Computed values

We ran DFT (r2SCAN) on CuFe6Ga (space group #225) and found that its mass per unit volume is 8.13 g/cm3, its formation energy ΔEcp relative to the most competing phases is 65 meV per atom, its cohesive energy is 4.34 eV/atom and its N(EF) is 0.72 per eV per atom.